scalar-relativistic LDA gives a free pair of neutral carbon and osmium atoms (lowest state found, E(AB) − E(A) − E(B)) (remark: not checked against measurements) an interaction energy at a separation of 0.5 Å of 687.0 eV, an interaction energy at a separation of 0.6 Å of 378.3 eV and an interaction energy at a separation of 0.7 Å of 213.2 eV. scalar-relativistic LDA predicts that a free pair of neutral magnesium and cesium atoms (lowest state found, E(AB) − E(A) − E(B)) (remark: not checked against measurements) has an interaction energy at a separation of 1.8 Å of 9.998 eV, an interaction energy at a separation of 2 Å of 5.790 eV, an interaction energy at a separation of 2.2 Å of 3.510 eV, an interaction energy at a separation of 2.4 Å of 2.189 eV, an interaction energy at a separation of 2.6 Å of 1.385 eV and an interaction energy at a separation of 2.8 Å of 0.892 eV. scalar-relativistic ωB97M-V gives an isolated pair of neutral S and Ba atoms (lowest electronic state found, relative to the separate atoms) (remark: not checked against measurements) an interaction energy at a separation of 0.6 Å of 920.4 eV, an interaction energy at a separation of 0.7 Å of 556.0 eV, an interaction energy at a separation of 0.8 Å of 358.8 eV, an interaction energy at a separation of 0.9 Å of 244.4 eV, an interaction energy at a separation of 1 Å of 167.7 eV and an interaction energy at a separation of 1.1 Å of 115.4 eV. scalar-relativistic ωB97M-V predicts that a free pair of neutral calcium and chromium atoms (lowest state found, E(AB) − E(A) − E(B)) (remark: not checked against measurements) has an interaction energy at a separation of 1.1 Å of 46.01 eV, an interaction energy at a separation of 1.2 Å of 30.04 eV, an interaction energy at a separation of 1.3 Å of 19.67 eV, an interaction energy at a separation of 1.4 Å of 13.01 eV, an interaction energy at a separation of 1.5 Å of 8.845 eV and an interaction energy at a separation of 1.6 Å of 6.342 eV. scalar-relativistic MP2 predicts that a free pair of neutral nitrogen and germanium atoms (lowest state found, E(AB) − E(A) − E(B)) (remark: not checked against measurements) has an interaction energy at a separation of 0.125 Å of 10634.6 eV, an interaction energy at a separation of 0.15 Å of 7655.1 eV, an interaction energy at a separation of 0.2 Å of 4348.4 eV, an interaction energy at a separation of 0.25 Å of 2732.5 eV, an interaction energy at a separation of 0.3 Å of 1853.8 eV and an interaction energy at a separation of 0.35 Å of 1284.7 eV. scalar-relativistic MP2 gives a free pair of neutral vanadium and cadmium atoms (lowest state found, E(AB) − E(A) − E(B)) (remark: not checked against measurements) an interaction energy at a separation of 2.2 Å of 0.849 eV, an interaction energy at a separation of 2.4 Å of 0.085 eV and an interaction energy at a separation of 2.6 Å of -0.209 eV. scalar-relativistic CCSD(T) predicts that a free pair of neutral rubidium and lead atoms (lowest state found, E(AB) − E(A) − E(B)) (remark: not checked against measurements) has an interaction energy at a separation of 1 Å of 280.6 eV. scalar-relativistic CCSD(T) predicts that a free pair of neutral magnesium and tantalum atoms (lowest state found, E(AB) − E(A) − E(B)) (remark: not checked against measurements) has an interaction energy at a separation of 0.25 Å of 8332.9 eV, an interaction energy at a separation of 0.3 Å of 5290.3 eV, an interaction energy at a separation of 0.35 Å of 3515.4 eV, an interaction energy at a separation of 0.4 Å of 2437.4 eV, an interaction energy at a separation of 0.45 Å of 1741.5 eV and an interaction energy at a separation of 0.5 Å of 1264.9 eV.